crystal	space group	case	theory	remark	result
Zn₂SnO₄ (P₄₁₂₂) with In at 3.12% of the Zn positions and a dopant density of 7.7×10^20 cm^-3	-	periodic array of neutral dopants, site beside 6 O, at the undoped r2SCAN lattice, site symmetry 2, no spin-orbit coupling	r²SCAN	not checked against measurements; another form is close in energy, and other methods may prefer it	shift of the lowest VBM sublevel (doped − undoped) -0.223 eV; spectral weight of the lowest sublevel of the split valence band edge 8 %; ΔE on doping of the 2nd-lowest split VBM level -0.006 eV; spectral weight carried by the second-lowest component of the split valence band maximum 88 %
bare Cu(100) substrate	-	ordered monolayer of the thiol C6HF5S (R-SH → RS* + ½ H2, R = pentafluorophenyl), 3.94 molecules per nm², 2 per cell	rev-vdW-DF2	not checked against measurements	work function of the bare surface 4.84 eV
adsorbate-free Mo(110)	-	gain peak (mostly the C-H stretch of CH2 bonded to three Mo) in the infrared difference spectrum (after less before, reacting groups only, field normal to the surface, 20 cm-1 line width) of the step Me* → CH2* + H* (earlier: Me is adsorbed alone), 1.1 nm² cell	r2SCAN+rVV10	not checked against measurements; the product may have lower forms	increase in infrared intensity per cell (equivalent single line of the same height) 1.8 km/mol
gas-phase dissociation AlMe2(NC4H8)⁻ → AlMe2⁻ + NC4H8	-	ligand: pyrrolidino	ωB97M-V//ωB97X-D3(BJ)	not checked against measurements; the ion is at best metastable	fragmentation energy at 0 K 2.88 eV
amorphous Si:H at 10 at.% H concentration (cell composition H₁₂Si₁₀₈)	-	reaction Si-Si + HBr → Si-Br + H-Si of one molecule with one Si-Si bond, at one 2.29 Å bond picked as typical, with the attacked Si bonded to 1 H and 3 Si, and the leaving Si to 4 Si at angles of 103°, 113° and 123° to the bond	rev-vdW-DF2 on r2SCAN+rVV10 geometries	barely checked against measurements; a learned potential made the glass; probably about 0.2 eV too low, to judge by coupled cluster on molecules; next to no barrier is left with zero-point energy; the attacked bond doesn't fully break	E_a (from the molecule's lowest state next to the bond) -0.01 eV
the reaction RuCl2(CO)3(g) + Al(CH3)3(g) → RuAl(s) + 1/2 C2H6(g) + 2 CH3Cl(g) + 3 CO(g)	-	-	RPBE//rev-vdW-DF2	this method missed its lab check, putting depositions too far uphill	reaction energy from total electronic energies 0.97 eV; ΔG at 200 °C with each gas at 1 bar -1.06 eV; ΔG at 300 °C with each gas at 1 bar -1.46 eV; ΔG at 400 °C with each gas at 1 bar -1.85 eV
α-Al2O3	R-3c	Be on Al's site, net spin 3 μB at charge +2 and 2 μB at charge +1	HSE06	the spin is unsure	mass-weighted atomic displacement between the relaxed +2 and +1 charge states 1.53 amu^½ Å; largest atomic displacement between the +2 and +1 charge states 0.15 Å
16-formula-unit rock-salt MgO supercell with 1 Ga_Mg and 1 Li_Mg	-	lowest arrangement found, stress-free, space group I4/mmm	LDA	not checked against measurements	calculated band gap 4.78 eV
an interstitial N2 molecule in amorphous In-Ga-Zn oxide (In:Ga:Zn = 5:1:6)	-	-	DD-PBE0	a learned potential made the glass; not checked against measurements; a lower hop is often missed; one hop doesn't show how mobile it is	standard deviation of the lowest single-hop N₂ migration barrier over void-adjacent sites in charge state 0 0.36 eV
F/Ru(101̄0) with 6.5 F atoms nm⁻² adsorbed on the originally clean surface	-	removal of one surface atom as RuF5(g), 0.92 nm² cell	rev-vdW-DF2//r2SCAN+rVV10	not checked against measurements; an upper bound; its electronic state is in doubt; r2SCAN+rVV10's magnetism here may be an artefact	lowest-energy removal cost among the sites examined, any ligands taken off the surface 7.92 eV
MoSi₂	I4/mmm, no. 139	0.2 at.% excess Mo	r2SCAN + transition-state theory with r2SCAN vibrations	this method missed its lab check on diffusion in compounds; may not be converged with the cell's size; a lower path may exist	E_a of the formula-unit net-transport diffusivity (not tracer) at 300 °C, ⊥ c 1.50 eV; log10 D of whole formula units (D in cm²/s, net transport, not tracer) at 100 °C, perpendicular to the c axis -23.6; log10 D of whole formula units (D in cm²/s, net transport, not tracer) at 300 °C, perpendicular to the c axis -16.4; log10 D of whole formula units (D in cm²/s, net transport, not tracer) at 400 °C, perpendicular to the c axis -14.5; D_0 for net transport of whole formula units (not tracer), ⟂ c 0.0005 cm²/s; ΔV* of the net-transport diffusivity of whole formula units (not tracer), in the basal plane 0.59 atomic volumes
amorphous InGaZnO4 with 6.9 OH per nm²	-	reaction O-H* + ZrCp(NMe2)3 → O-Zr(C5H5)(NMe2)2* + HNMe2 (first ligand exchange), 1.16 nm² cell	transition-state theory on HSE06-D3(BJ)//r2SCAN+rVV10	r2SCAN+rVV10 missed its lab check on barriers; a barrierless path may exist; a higher saddle may lie on the way; one patch of a glass that a learned potential made	common logarithm of the rate coefficient in s⁻¹ for reaction from the adsorbed state at T = 100 °C -2.5; common logarithm of the rate coefficient in s⁻¹ for reaction from the adsorbed state at T = 200 °C 0.7; common logarithm of the rate coefficient in s⁻¹ for reaction from the adsorbed state at T = 300 °C 2.8; common logarithm of the rate coefficient in s⁻¹ for reaction from the adsorbed state at T = 400 °C 4.3
F-covered monoclinic HfO₂(1̄11), 18.3 F atoms/nm²	-	reaction Hf(hfac)* + F* + Hhfac(g) → Hf(hfac)2* + HF(g) at a top Hf atom (originally bonded to 6 F; already out on the surface, 6.3 Å from its lattice site), in a rebuilt form of the surface, 1.31 nm² cell	HSE06-D3(BJ)//r2SCAN+rVV10	not checked against measurements; crowded by its periodic images; the surface has many rebuilt forms, and lower ones may exist; the surface is metastable, as it has a lower form	ΔE of ligand uptake -0.94 eV
Hf(NEtMe)4 adsorbed on Si(111), with one Cl on each top Si atom	-	coverage 0.65 per nm², intact	r2SCAN+rVV10	the gap nearly closes, so it's sensitive to the cell and method	d_min(H_ads···Cl_surf), nonbonded 2.80 Å; maximum adsorption-induced Hf–N bond length change -0.016 Å
non-crystalline In–Ga–Zn oxide with [In]:[Ga]:[Zn] = 2:3:1	-	O atom (bonded to 2 In and 1 Ga; 3.16 Å from the defect) at an O vacancy (charge 0; the missing O was bonded to 1 In, 2 Ga and 1 Zn; nearest metals In at 1.6 Å, Ga at 1.7 Å, Ga at 2.3 Å, Zn at 2.8 Å and Ga at 3.4 Å)	r²SCAN	such values missed their lab check; a learned potential made the glass	nuclear quadrupole coupling constant C_Q of ¹⁷O 4.68 MHz; asymmetry parameter of the nuclear quadrupole interaction 0.31
aminated (001) surface of monoclinic HfO₂ with 3.8 bridging NH₂ and 3.8 bridging OH groups per nm²	-	N atom (in C8H25N4Sn; bonded to 2 C and Sn, and to Hf of the surface) of reacted Sn(NMe2)4 (turned into C8H25N4Sn (with H from the slab, on Hf and N)), coverage 0.95 per nm²	PBEsol ΔSCF on r2SCAN+rVV10 geometries	not checked against measurements; the surface is metastable, as it has a lower form; other products may be lower	N 1s core-level shift (CLS) referenced to N with 2 C and one Sn as bonded neighbors in the isolated Sn(NMe2)4 molecule -1.02 eV
HF attack on a Ti(OH)F₂-OTi(OH)₃ cluster representing TiO₂ with Ti–O bond rupture in aqueous medium	-	3 further explicit waters, etchant at 1 mol/L, a path on which the metal first binds the new group	PBE0-D3(BJ)/SMD//B3LYP-D4	this method missed its lab check; rough, as its top isn't a saddle; the metal has fewer neighbors than in many solids, so may react far more easily than its film; the metal may hold too few waters; ωB97M-V's barriers on metals are below measured ones; forms with a further bridge, which can be much lower, were left out	free energy of activation ΔG_act (25 °C, max. rise from reactants or any prior minimum) 61.8 kJ mol⁻¹; log10(k_Eyring/s⁻¹) per bond at 25 °C with 1 mol/L etchant 2.0
amorphous Ga-Zn-O with Ga:Zn = 2:1	-	O atom (bonded to 2 Ga and 1 Zn; 3.13 Å from the defect) at interstitial H (charge -1; as a hydroxyl; nearest metals Ga at 2.3 Å, Zn at 2.5 Å, Ga at 2.7 Å, Zn at 2.8 Å and Ga at 2.9 Å)	HSE06 on r2SCAN geometries	such values missed their lab check; a learned potential made the glass; metals trap two of the electrons	nuclear quadrupole coupling constant C_Q of ¹⁷O 6.18 MHz
near-interface C_O plus H in an a-Al₂O₃/a-InGa₃Zn₂O₈ stack	-	1.8 Å into the amorphous InGa3Zn2O8 from interface 1	HSE06	one site in one model; the passivant doesn't stay bonded at the defect	M_tot (spin) for charge state +5 0.00 μ_B
Ni(Me-amd)2 adsorbed on Al/Ni-terminated NiAl(110) precovered with 5.5 C2H5 per nm²	-	1.64 nm² cell, Me-amd: N,N'-dimethylacetamidinate	optB88-vdW//rev-vdW-DF2	a rough estimate, and no saddle	energy barrier for the molecule to penetrate the adlayer, relative to the gas phase 0.85 eV
rutile GeO₂	-	cadmium on the germanium site, in its lowest form at each charge	HSE06	the supercell may bias an open shell's anisotropy; not checked against measurements	ΔE_f (q = -1, E_F = E_VBM) at a hydrostatic volume change ΔV/V_0 = -1.5% 320 meV; ΔE_f (q = -1, E_F = E_VBM) at a hydrostatic volume change ΔV/V_0 = +1.5% -308 meV; formation enthalpy change of the defect in charge state -1 with -2% equibiaxial strain in the (001) plane, Fermi energy at the valence-band edge 595 meV; formation enthalpy change of the defect in charge state -1 with +2% equibiaxial strain in the (001) plane, Fermi energy at the valence-band edge -482 meV; strain-induced shift in formation energy for charge state q = -1 with E_F at the valence band maximum, uniaxial stress along [100], ε = -1% 77 meV; strain-induced shift in formation energy for charge state q = -1 with E_F at the valence band maximum, uniaxial stress along [100], ε = +1% -72 meV
cuprite (Cu₂O)	-	chlorine on the oxygen site, net spin 1 μB at charge 0 and 0 μB at charge -1, in a metastable form at charge -1	HISS	it has rearranged away from the named sites; one charge is never the lowest (negative U); such values missed their lab check	emission FWHM at 0 K for electron capture in charge state 0 0.19 eV; PL FWHM (0 K, hole capture, initial charge -1) 0.18 eV
amorphous Ga-Zn-O with Ga:Zn = 5:1	-	O atom (bonded to 3 Ga; 2.94 Å from the defect) at an O vacancy (charge +2; the missing O was bonded to 3 Ga; nearest metals Ga at 2.1 Å, Ga at 2.6 Å, Ga at 2.7 Å, Ga at 2.9 Å and Ga at 3.8 Å)	HSE06 on r2SCAN geometries	such values missed their lab check; a learned potential made the glass; includes a lasting rearrangement of the glass	nuclear quadrupole coupling constant C_Q of ¹⁷O 6.94 MHz
Ti(CH₃)* → Ti* + CH₃* step on silicon/titanium-terminated Ti₅Si₃(0001)	-	-	optB88-vdW//rev-vdW-DF2	the same calculation in rev-vdW-DF2 missed its lab check; the program warned about an electronic state	reaction barrier measured from the adsorbed reactant 0.66 eV
low-cristobalite SiO₂(101) carrying 4.9 single (Q³) SiOH groups per 100 Å²	-	reaction O-W(NtBu)2(NMe2)* + H2O + H2O → O-W(NtBu)2(OH)* + HNMe2 + H2O (co-reactant's ligand exchange; following O-H* + W(NtBu)2(NMe2)2 → O-W(NtBu)2(NMe2)* + HNMe2; the grafted W is bonded to one O of the surface), 1.63 nm² cell	RPBE//r2SCAN+rVV10	not checked against measurements	coadsorption energy of both molecules in the pre-reaction state, negative when bound -0.02 eV; ΔE from infinitely separated reactants to infinitely separated products -0.22 eV; ΔE from infinitely separated reactants to infinitely separated products for the best of the sites tested -0.35 eV; reaction energy from isolated reactants to adsorbed products (before desorption) -0.22 eV; energy of desorption of both gaseous products 0.00 eV
COH* dissociating to CO* + H* on Al/Cu-terminated θ-CuAl₂(101)	-	-	optB88-vdW//rev-vdW-DF2	the same calculation in rev-vdW-DF2 missed its lab check	reaction barrier measured from the adsorbed reactant 0.51 eV
amorphous In-Zn oxide (In:Zn = 1:5)	-	Zn atom (bonded to 5 O; 3.28 Å from the defect) at an O vacancy with one H 2.3 Å away (charge -1; as H on metal; the missing O was bonded to 1 In and 4 Zn; the metals nearest to the vacant site are Zn at 1.5 Å, Zn at 1.7 Å, Zn at 2.0 Å, Zn at 2.4 Å and In at 2.4 Å)	HSE06 on r2SCAN geometries	such values missed their lab check; a learned potential made the glass; it may ionize in a larger cell; metals trap two of the electrons, and in HSE06 such forms are almost never as stable as charge +1	C_Q(⁶⁷Zn) 17.2 MHz
transition state (TS) of the gas-phase silylation Sc(N(CH₃)₂)3 + Si₂H₆ → Sc(N(CH₃)₂)2(SiH₃) + SiH₃N(CH₃)₂	-	singlet path, step 1 of 2	ωB97X-D3(BJ)	-	Si-N bond distance (bond that forms during the reaction) 2.28 Å; Si–N Mayer BO (bond made in the reaction) 0.33
pristine (110) surface of rutile SnO₂	-	ordered monolayer of the phosphonic acid C10H6F17O3P (R-PO(OH)2 → RPO3H* + H*, R = 1H,1H,2H,2H-perfluorodecyl, H* on a surface anion), 1.86 molecules per nm², 2 per cell	BEEF-vdW on rev-vdW-DF2 geometries	not checked against measurements; sensitive to the slab's thickness; protons moved, so the layer isn't quite the equation's product	reaction energy per molecule relative to the uncoated surface and gas-phase molecules (negative = favorable) -3.90 eV
bare Ti(0001) substrate	-	ordered monolayer of the amine C10H6F17N (R-NH2 → RNH2*, R = 1H,1H,2H,2H-perfluorodecyl), 2.69 molecules per nm², 1 per cell	rev-vdW-DF2	this kind of calculation missed its lab check; r2SCAN+rVV10's magnetism here may be an artefact; such tilts were far too large; without spin, though the layer may be magnetic	off-normal tilt of the molecular chains 51 °
inward diffusion of B at the Al/Rh-terminated RhAl(110) surface	-	1.3 B atoms/nm², from its most stable site up to 2.15 Å deep to that 2.15 to 4.3 Å deep	rev-vdW-DF2	not checked against measurements	E_a (overall, without ZPE) 2.34 eV; ZPE correction to E_a -0.01 eV; frequency factor at 300 °C 6.7e+12 s⁻¹
adsorbate-free Ir(111)	-	band of the symmetric Si-F stretch of F bonded to Si (one mode per cell) at the reacting site before the step F* + SiF3* → SiF4 (earlier: SiF4 dissociates at its bond to F), 1.0 nm² cell	r2SCAN+rVV10	-	average length of the stretching bonds 1.593 Å; Cartesian IFC between the bonded atoms in the bond direction 28.8 eV/Å²